Simulation summary

the gas-phase silylation NbCl5 + SiHCl3 → Nb(SiCl3)Cl4 + HCl by ωB97X-D3(BJ) -> d(Nb-Cl) for the reacting bond of reactant 1 2.30 Å, Mayer bond order of the reacting Nb-Cl bond in the first reactant 1.13, Hirshfeld charge of Nb in the first reactant 0.74 e, reacting H-Si bond distance in reactant 2 1.47 Å, Mayer bond order (MBO) of the reactive H–Si bond in the second reactant 0.94
gas-phase NbCl5···SiH(CH3)3 adduct formed prior to ligand exchange to NbHCl4 and SiCl(CH3)3, singlet state by ωB97X-D3(BJ) -> Nb-Cl internuclear distance for the bond broken in going from reactants to products 2.32 Å, MBO(Nb–Cl) for the bond broken during the reaction 1.09, Si-H internuclear distance for the bond broken in going from reactants to products 1.51 Å, MBO(Si–H) for the bond broken during the reaction 0.60, d(Nb–H) for the bond formed by the reaction 1.99 Å, Mayer bond order (MBO) of the Nb–H bond created during the reaction 0.26
homogeneous gas reaction in which Nb(CH3O)5 and SiH2Cl2 swap ligands to yield Nb(CH3O)4Cl and SiH2ClOCH3 by ωB97X-D3(BJ) -> length of the newly formed Nb–Cl bond in the first product 2.39 Å, Mayer's bond order for the new niobium-chlorine bond in the first-listed product 0.84, net atomic charge of Nb in the first product by Hirshfeld partitioning 0.94 e, Si-O distance (new bond, second product) 1.63 Å, Mayer bond order (MBO) of the newly formed Si–O bond in the second product 1.20, q_Hirshfeld(Si) in product 2 0.41 e
TS of the ligand exchange NbCl5(g) + SiH2I2(g) → NbCl4I(g) + SiH2ClI(g), singlet pathway by ωB97X-D3(BJ) -> interatomic distance R(Nb-Cl) of the cleaving bond 2.58 Å, Mayer bond index of the breaking Nb···Cl bond 0.57, interatomic distance R(Si-I) of the cleaving bond 2.71 Å, Mayer bond index of the breaking Si···I bond 0.64, forming Nb–I bond length 2.81 Å, Mayer bond order of the developing niobium–iodine bond 0.79
homogeneous gas-phase protolytic reaction between NbCl5 and CH3OH producing Nb(CH3O)Cl4 and HCl by ωB97X-D3(BJ) -> d(Nb-Cl) for the reacting bond of reactant 1 2.30 Å, Mayer bond order of the reacting Nb-Cl bond in the first reactant 1.13, Hirshfeld charge of Nb in the first reactant 0.74 e, reacting H-O bond distance in reactant 2 0.96 Å, Mayer bond order (MBO) of the reactive H–O bond in the second reactant 0.98
pre-reactive complex of the abstraction NbCl5 + CH3 → NbCl4 + CH3Cl in the gas phase, doublet spin state by ωB97X-D3(BJ) -> Nb-Cl internuclear distance for the bond broken in going from reactants to products 2.30 Å, MBO(Nb–Cl) for the bond broken during the reaction 1.13, d(C–Cl) for the bond formed by the reaction 3.22 Å, Mayer bond order (MBO) of the C–Cl bond created during the reaction 0.00
product complex of the gas-phase ligand exchange NbCl5 + Al(N(CH3)2)3 → Nb(N(CH3)2)Cl4 + Al(N(CH3)2)2Cl, singlet state by ωB97X-D3(BJ) -> Nb-Cl internuclear distance for the bond broken in going from reactants to products 2.57 Å, MBO(Nb–Cl) for the bond broken during the reaction 0.63, Al-N internuclear distance for the bond broken in going from reactants to products 3.60 Å, MBO(Al–N) for the bond broken during the reaction 0.00, d(Nb–N) for the bond formed by the reaction 1.94 Å, Mayer bond order (MBO) of the Nb–N bond created during the reaction 1.24
gas-phase abstraction reaction of H atoms with Nb(CH3)3Cl2 to give Nb(CH3)3Cl and HCl by ωB97X-D3(BJ) -> d(Nb-Cl) for the reacting bond of reactant 1 2.32 Å, Mayer bond order of the reacting Nb-Cl bond in the first reactant 1.15, Hirshfeld charge of Nb in the first reactant 0.79 e
intermediate in the gas-phase exchange of ligands between NbCl5 and BH3 to give NbHCl4 and BH2Cl, spin multiplicity 1, containing both the breaking and the forming bonds by ωB97X-D3(BJ) -> Nb-Cl internuclear distance for the bond broken in going from reactants to products 2.48 Å, MBO(Nb–Cl) for the bond broken during the reaction 0.62, B-H internuclear distance for the bond broken in going from reactants to products 1.29 Å, MBO(B–H) for the bond broken during the reaction 0.55, d(Nb–H) for the bond formed by the reaction 1.94 Å, Mayer bond order (MBO) of the Nb–H bond created during the reaction 0.39
TS of the ligand exchange NbCl5(g) + SiH2Cl2(g) → NbHCl4(g) + SiHCl3(g), singlet pathway by ωB97X-D3(BJ) -> interatomic distance R(Nb-Cl) of the cleaving bond 2.58 Å, Mayer bond index of the breaking Nb···Cl bond 0.54, interatomic distance R(Si-H) of the cleaving bond 1.67 Å, Mayer bond index of the breaking Si···H bond 0.40, forming Nb–H bond length 1.83 Å, Mayer bond order of the developing niobium–hydrogen bond 0.51
TS for gas-phase protolytic ligand exchange between NbCl5 and HN(CH3)2 forming Nb(N(CH3)2)Cl4 with release of HCl, singlet pathway by ωB97X-D3(BJ) -> interatomic distance R(Nb-Cl) of the cleaving bond 2.79 Å, Mayer bond index of the breaking Nb···Cl bond 0.47, interatomic distance R(H-N) of the cleaving bond 1.56 Å, Mayer bond index of the breaking H···N bond 0.16, forming Nb–N bond length 2.04 Å, Mayer bond order of the developing niobium–nitrogen bond 0.85
pre-reactive complex for the protonolysis reaction NbCl5 + CH3OH → Nb(CH3O)Cl4 + HCl in the gas phase, singlet state by ωB97X-D3(BJ) -> Nb-Cl internuclear distance for the bond broken in going from reactants to products 2.34 Å, MBO(Nb–Cl) for the bond broken during the reaction 1.04, H-O internuclear distance for the bond broken in going from reactants to products 0.97 Å, MBO(H–O) for the bond broken during the reaction 0.93, d(Nb–O) for the bond formed by the reaction 2.29 Å, Mayer bond order (MBO) of the Nb–O bond created during the reaction 0.32